Compound; Case; Functional; Remark; Result
H2O2 oxidation of the Si–H bond in Si(OSiH3)(SiH3)2-H in water in the presence of NH3 (cluster model of native oxide on Si); 3 additional explicit water molecules, 1 M preassociated etchant, stepwise oxidation; LC-ωPBE-D3(BJ)/SMD//B3LYP-D4; "this method missed its lab check; the change with temperature is unreliable"; log10 k (Eyring, per bond, k in s⁻¹, 80 °C, 1 M preassociated etchant) -3.9
the aqueous cleavage of the Si-Si bond of SiF3-SiH3 (a cluster model of silicon) by HF with H3O⁺; 3 further explicit waters, etchant at 1 mol/L, its parts already together, associative path; PBE0-D3(BJ)/SMD//B3LYP-D4; "this method missed its lab check; the change with temperature is unreliable"; log10 k (Eyring, per bond, k in s⁻¹, 80 °C, 1 M preassociated etchant) -9.7
H2O2-induced oxidation in water of the Si–Ge linkage in a Si(OH)3–Ge(SiH3)3 cluster representing SiGe; stepwise oxidative pathway, 1 M etchant, 3 added explicit waters; LC-ωPBE-D3(BJ)/SMD//B3LYP-D4; "this method missed its lab check; the change with temperature is unreliable; ωB97M-V's barriers for Ge and SiGe are far above those from measured etch rates"; common logarithm of the transition-state theory (TST) rate per bond per second in 1 molar etchant at 80 °C -4.4
the aqueous cleavage of the Si-O bond of Si(OH)3-OSiH3 (a cluster model of SiO2) by OH⁻; 6 further explicit waters, etchant at 1 mol/L, associative path; PBE0-D3(BJ)/SMD//B3LYP-D4; "this method missed its lab check; the change with temperature is unreliable"; common logarithm of the transition-state theory (TST) rate per bond per second in 1 molar etchant at 80 °C 3.8
the aqueous cleavage of the Al-N bond of AlCl2(H2O)-NHAl(OH)2(H2O) (a cluster model of AlN) by H3PO4; 3 further explicit waters, etchant at 1 mol/L, a path on which the metal first binds the new group; PBE0-D3(BJ)/SMD//B3LYP-D4; "this method missed its lab check; the change with temperature is unreliable; the metal has fewer neighbors than in many solids, so may react far more easily than its film; the metal may hold too few waters; ωB97M-V's barriers on metals are below measured ones; forms with a further bridge, which can be much lower, were left out"; "common logarithm of the transition-state theory (TST) rate per bond per second in 1 molar etchant at 80 °C 4.6; common logarithm of the transition-state theory (TST) rate per bond per second in 1 molar etchant at 160 °C 6.3"
aqueous cleavage of the Si-N bond of Si(OSi(OH)3)(OH)2-NHSiH3 (a cluster model of nitride with silica on it) by OH⁻ with N(CH3)4⁺; microsolvated by 3 additional H2O, c(preassociated etchant) = 1 mol/L, associative path; r2SCAN-D4/SMD//B3LYP-D4; "this method missed its lab check; the change with temperature is unreliable; ωB97M-V's Si-N barriers are far below those from measured etch rates"; log10 k (Eyring, per bond, k in s⁻¹, 80 °C, 1 M preassociated etchant) 5.4
the aqueous cleavage of the Si-O bond of Si(CH3)F2-OSiH3 (a cluster model of a low-k organosilicate) by HF2⁻; 3 further explicit waters, etchant at 1 mol/L, associative path; DLPNO-CCSD(T)/CBS//B3LYP-D4 plus ωB97M-V/SMD solvation; "this method missed its lab check; the change with temperature is unreliable; the vibrations don't confirm a saddle"; common logarithm of the transition-state theory (TST) rate per bond per second in 1 molar etchant at 80 °C 3.5
breaking of the Ge-O bond in a cluster model of GeO2, Ge(OGeH3)2(OH)-OGeH3, on reaction with H3PO4 in the aqueous phase; 3 additional explicit water molecules, 1 M etchant, associative mechanism; ωB97M-V/C-PCM//B3LYP-D4; "this method missed its lab check; the change with temperature is unreliable"; "common logarithm of the transition-state theory (TST) rate per bond per second in 1 molar etchant at 80 °C 4.0; common logarithm of the transition-state theory (TST) rate per bond per second in 1 molar etchant at 160 °C 3.2"
Si–N bond cleavage in Si(CH3)(NH2)2-NHSiH3 (SiCN cluster model) by HF2⁻ and NH4⁺ in aqueous solution; microsolvated by 3 additional H2O, c(preassociated etchant) = 1 mol/L, associative path; LC-ωPBE-D3(BJ)/SMD//B3LYP-D4; "this method missed its lab check; the change with temperature is unreliable; probably overstates the barrier, as another protonated group would leave first; another path, with a much lower barrier, may be taken instead; ωB97M-V's Si-N barriers are far below those from measured etch rates"; log10 k (Eyring, per bond, k in s⁻¹, 80 °C, 1 M preassociated etchant) 7.1
the aqueous cleavage of the Si-N bond of Si(NH2)2F-NHSiH3 (a cluster model of silicon nitride) by HF2⁻; 6 further explicit waters, etchant at 1 mol/L, associative path; r2SCAN-D4/SMD//B3LYP-D4; "this method missed its lab check; the change with temperature is unreliable; probably overstates the barrier, as another protonated group would leave first; another path, with a much lower barrier, may be taken instead; ωB97M-V's Si-N barriers are far below those from measured etch rates"; common logarithm of the transition-state theory (TST) rate per bond per second in 1 molar etchant at 80 °C 3.6
aqueous oxidation of the Si-H bond of Si(SiH3)(PH2)(OH)-H (a cluster model of silicon with phosphorus) by peracetic acid; stepwise oxidative pathway, 1 M etchant, 3 added explicit waters; r2SCAN-D4/SMD//B3LYP-D4; this method missed its lab check; common logarithm of the transition-state theory (TST) rate per bond per second in 1 molar etchant at 25 °C 2.2
Ti-O bond breaking by acid hydrolysis (H3O⁺, aqueous) in the Ti(OH)3-OTi(OH)3 cluster model of TiO2; no further explicit waters, etchant at 1 mol/L, hydrolysis; ωB97M-V/C-PCM//B3LYP-D4; "this method missed its lab check; the change with temperature is unreliable; the metal has fewer neighbors than in many solids, so may react far more easily than its film; the metal may hold too few waters; with so few waters the barrier may be far off; ωB97M-V's barriers on metals are below measured ones; forms with a further bridge, which can be much lower, were left out"; "common logarithm of the transition-state theory (TST) rate per bond per second in 1 molar etchant at 80 °C 2.6; common logarithm of the transition-state theory (TST) rate per bond per second in 1 molar etchant at 160 °C 4.4"
wet chemical oxidation of the Si-Si bond of SiH(SiH3)2-SiH3 (Si cluster model) with aqueous H2O2; multistep oxidation, 1 extra explicit water, 1 M etchant; PBE0-D3(BJ)/SMD//B3LYP-D4; "this method missed its lab check; the change with temperature is unreliable"; common logarithm of the transition-state theory (TST) rate per bond per second in 1 molar etchant at 80 °C -9.6
aqueous cleavage of the Si-O bond of SiF-O at a corner of the prism Si6O9, on the edge between its two triangles, whose other corners bear H (a cluster model of SiO2) by OH⁻; 3 additional explicit water molecules, 1 M etchant, associative mechanism; r2SCAN-D4/SMD//B3LYP-D4; "this method missed its lab check; the change with temperature is unreliable"; common logarithm of the transition-state theory (TST) rate per bond per second in 1 molar etchant at 80 °C 4.7
cleavage of the Ge-H bond of GeH2(GeH3)-H (a cluster model of germanium) by HF2⁻ with NH4⁺ in aqueous solution; direct mechanism with no adduct intermediate, 3 additional explicit waters, preformed etchant complex at 1 mol/L; LC-ωPBE-D3(BJ)/SMD//B3LYP-D4; "this method missed its lab check; the change with temperature is unreliable; ωB97M-V's barriers for Ge and SiGe are far above those from measured etch rates"; log10 k (Eyring, per bond, k in s⁻¹, 80 °C, 1 M preassociated etchant) -7.8
the aqueous cleavage of the Ge-Si bond of GeH(OH)2-SiH3 (a cluster model of SiGe) by F⁻ with NH4⁺; 3 further explicit waters, etchant at 1 mol/L, its parts already together, associative path; LC-ωPBE-D3(BJ)/SMD//B3LYP-D4; "this method missed its lab check; the change with temperature is unreliable; ωB97M-V's barriers for Ge and SiGe are far above those from measured etch rates"; log10 k (Eyring, per bond, k in s⁻¹, 80 °C, 1 M preassociated etchant) -11.6
aqueous reaction in which NH3 breaks the Sn-O bond of the Sn(CH3)(OH)2-OSn(OH)2CH3 cluster (a model for a tin-oxo metal oxide resist); pathway with the entering group first bound to the metal, at 1 M etchant with 3 more explicit waters; LC-ωPBE-D3(BJ)/SMD//B3LYP-D4; "this method missed its lab check; the change with temperature is unreliable; the metal has fewer neighbors than in many solids, so may react far more easily than its film; the metal may hold too few waters; ωB97M-V's barriers on metals are below measured ones; forms with a further bridge, which can be much lower, were left out"; common logarithm of the transition-state theory (TST) rate per bond per second in 1 molar etchant at 80 °C 8.8
the aqueous cleavage of the Si-O bond of Si(OH)3-OAs(OH)2 (a cluster model of arsenic-doped oxide) by H3PO4 with H3O⁺; 3 further explicit waters, etchant at 1 mol/L, its parts already together, associative path; LC-ωPBE-D3(BJ)/SMD//B3LYP-D4; "this method missed its lab check; the change with temperature is unreliable"; "log10 k (Eyring, per bond, k in s⁻¹, 80 °C, 1 M preassociated etchant) 3.1; log10 k (Eyring, per bond, k in s⁻¹, 160 °C, 1 M preassociated etchant) 2.9"
the aqueous cleavage of the Si-Si bond of Si(OH)3-SiH(SiH3)2 (a cluster model of silicon) by water; 3 further explicit waters, in pure water, associative path; ωB97M-V/C-PCM//B3LYP-D4; "this method missed its lab check; the change with temperature is unreliable"; "log10(k_Eyring/s⁻¹) per bond at 80 °C in pure water -2.3; log10(k_Eyring/s⁻¹) per bond at 160 °C in pure water -1.3"
aqueous Sn-O scission with HF2⁻ as the etching species (Sn(OH)3-OSn(OH)3 cluster for SnO2); pathway with the entering group first bound to the metal, at 1 M etchant with 3 more explicit waters; ωB97M-V/C-PCM//B3LYP-D4; "this method missed its lab check; the metal has fewer neighbors than in many solids, so may react far more easily than its film; the metal may hold too few waters; ωB97M-V's barriers on metals are below measured ones; forms with a further bridge, which can be much lower, were left out"; common logarithm of the transition-state theory (TST) rate per bond per second in 1 molar etchant at 25 °C 3.9
the aqueous oxidation of the Si-Si bond of SiF3-SiH2PH2 (a cluster model of phosphorus-doped silicon) by HO2⁻; 3 further explicit waters, etchant at 1 mol/L, multistep oxidation; LC-ωPBE-D3(BJ)/SMD//B3LYP-D4; "this method missed its lab check; the change with temperature is unreliable"; common logarithm of the transition-state theory (TST) rate per bond per second in 1 molar etchant at 80 °C 5.3
breaking of the W-O bond in a cluster model of WO3, WO2(OH)-OWO2OH, on reaction with HF in the aqueous phase; pathway with the entering group first bound to the metal, at 1 M etchant with 2 more explicit waters; ωB97M-V/C-PCM//B3LYP-D4; "this method missed its lab check; the change with temperature is unreliable; a lower path may exist; rough, as its top isn't a saddle; the metal has fewer neighbors than in many solids, so may react far more easily than its film; the metal may hold too few waters; ωB97M-V's barriers on metals are below measured ones; forms with a further bridge, which can be much lower, were left out"; common logarithm of the transition-state theory (TST) rate per bond per second in 1 molar etchant at 80 °C 5.3
the aqueous cleavage of the Si-O bond of Si(OSiH3)2(O⁻)-OSiH3 (a cluster model of SiO2 in an alkali) by HF with H3O⁺; 3 further explicit waters, etchant at 1 mol/L, its parts already together, associative path; LC-ωPBE-D3(BJ)/SMD//B3LYP-D4; "this method missed its lab check; the change with temperature is unreliable"; log10 k (Eyring, per bond, k in s⁻¹, 80 °C, 1 M preassociated etchant) 5.9
NH4⁺-assisted cleavage by F⁻ of the Si–O bond in a Si(OSiH3)3-OH cluster representing SiO2 in water; microsolvated by 3 additional H2O, c(preassociated etchant) = 1 mol/L, associative path; PBE0-D3(BJ)/SMD//B3LYP-D4; "this method missed its lab check; the change with temperature is unreliable"; log10 k (Eyring, per bond, k in s⁻¹, 80 °C, 1 M preassociated etchant) 1.7
oxidation of the Si–Ge bond in SiH(GeH3)2-GeH3 (a cluster model of SiGe) by aqueous H2O2 in the presence of HCl; 1 mol dm⁻³ preassociated etchant, 3 further water molecules treated explicitly, oxidation in one elementary step; LC-ωPBE-D3(BJ)/SMD//B3LYP-D4; "this method missed its lab check; the change with temperature is unreliable; ωB97M-V's barriers for Ge and SiGe are far above those from measured etch rates"; log10 k (Eyring, per bond, k in s⁻¹, 80 °C, 1 M preassociated etchant) -12.3
the aqueous cleavage of the B-N bond of B(NH2)2-NHB(NH2)2 (a cluster model of boron nitride) by acid hydrolysis with H3O⁺; 3 further explicit waters, etchant at 1 mol/L, associative path; LC-ωPBE-D3(BJ)/SMD//B3LYP-D4; "this method missed its lab check; the change with temperature is unreliable; probably overstates the barrier, as another protonated group would leave first"; "common logarithm of the transition-state theory (TST) rate per bond per second in 1 molar etchant at 80 °C 4.4; common logarithm of the transition-state theory (TST) rate per bond per second in 1 molar etchant at 160 °C 6.0"
Ge-O bond-breaking reaction in wet etching of Ge silicate by aqueous H3PO4 (cluster model GeF3-OSi(OH)3); 3 additional explicit water molecules, 1 M etchant, associative mechanism; PBE0-D3(BJ)/SMD//B3LYP-D4; "this method missed its lab check; the change with temperature is unreliable"; "common logarithm of the transition-state theory (TST) rate per bond per second in 1 molar etchant at 80 °C 5.4; common logarithm of the transition-state theory (TST) rate per bond per second in 1 molar etchant at 160 °C 6.7"
Ga-O bond breaking by acid hydrolysis (H3O⁺, aqueous) in the GaCl2(H2O)-OGa(OH)2(H2O) cluster model of Ga2O3; 3 extra explicit H2O, [etchant] = 1 M, hydrolysis pathway; PBE0-D3(BJ)/SMD//B3LYP-D4; "this method missed its lab check; the change with temperature is unreliable; the metal has fewer neighbors than in many solids, so may react far more easily than its film; the metal may hold too few waters; ωB97M-V's barriers on metals are below measured ones; forms with a further bridge, which can be much lower, were left out"; "common logarithm of the transition-state theory (TST) rate per bond per second in 1 molar etchant at 80 °C 7.8; common logarithm of the transition-state theory (TST) rate per bond per second in 1 molar etchant at 160 °C 6.7"
aqueous Ge-Si scission with OH⁻ as the etching species (Ge(SiH3)(OH)2-SiH3 cluster for SiGe); 6 additional explicit water molecules, 1 M etchant, associative mechanism; PBE0-D3(BJ)/SMD//B3LYP-D4; "this method missed its lab check; the change with temperature is unreliable; ωB97M-V's barriers for Ge and SiGe are far above those from measured etch rates"; common logarithm of the transition-state theory (TST) rate per bond per second in 1 molar etchant at 80 °C 0.7
Si-N bond breaking by acid hydrolysis (H3O⁺, aqueous) in the Si(OH)3-N(CH3)SiH3 cluster model of SiCN; 3 additional explicit water molecules, 1 M etchant, associative mechanism; LC-ωPBE-D3(BJ)/SMD//B3LYP-D4; "this method missed its lab check; the change with temperature is unreliable; ωB97M-V's Si-N barriers are far below those from measured etch rates"; "common logarithm of the transition-state theory (TST) rate per bond per second in 1 molar etchant at 80 °C 5.9; common logarithm of the transition-state theory (TST) rate per bond per second in 1 molar etchant at 160 °C 5.4"
aqueous Ge–Si hydrolysis (cluster: GeH2(SiH3)-SiH3, model for: SiGe, reagent: H2O, assisting species: NH3); with 3 extra water molecules treated explicitly, 1 mol L⁻¹ etchant, direct pathway involving no adduct; PBE0-D3(BJ)/SMD//B3LYP-D4; "this method missed its lab check; the change with temperature is unreliable; ωB97M-V's barriers for Ge and SiGe are far above those from measured etch rates"; common logarithm of the transition-state theory (TST) rate per bond per second in 1 molar etchant at 80 °C -10.8
aqueous H2O2/F⁻ oxidation of the Si-C bond of the cluster Si(OH)F2-CH2SiH3, modelling SiC or SiCO; 3 additional explicit water molecules, 1 M preassociated etchant, stepwise oxidation; LC-ωPBE-D3(BJ)/SMD//B3LYP-D4; "this method missed its lab check; the change with temperature is unreliable"; log10 k (Eyring, per bond, k in s⁻¹, 80 °C, 1 M preassociated etchant) -10.5